HSE06 + spin-orbit coupling gives Na2AgAs [Cmcm] a undoped conductivity over relaxation time (600 K) of 5.2e-05 ×10¹⁸ per Ω m s and a undoped conductivity over relaxation time (900 K) of 0.0057 ×10¹⁸ per Ω m s.

r2SCAN + spin-orbit coupling predicts that positive charge carriers (holes) in SrGa2(P2O7)2 [P-1] has a Seebeck coefficient at 900 K (doping 1e+18 per cm³) of 814 μV/K, a Seebeck coefficient at 900 K (doping 1e+19 per cm³) of 616 μV/K, a Seebeck coefficient at 900 K (doping 1e+20 per cm³) of 418 μV/K and a Seebeck coefficient at 900 K (doping 1e+21 per cm³) of 221 μV/K.

r2SCAN and HSE06 predicts that CaZr2IrO8 [Cmmm] has a strongest infrared line of 558 cm-1, a strongest infrared line's intensity of 4402 km/mol, a total infrared intensity of 21179 km/mol and a highest polar longitudinal frequency of 805 cm-1.

r2SCAN + spin-orbit coupling predicts that positive charge carriers (holes) in Sr4RhNbO8 [Cmmm] has a Seebeck coefficient at 900 K (doping 1e+18 per cm³) of 771 μV/K, a Seebeck coefficient at 900 K (doping 1e+19 per cm³) of 573 μV/K, a Seebeck coefficient at 900 K (doping 1e+20 per cm³) of 375 μV/K and a Seebeck coefficient at 900 K (doping 1e+21 per cm³) of 182 μV/K.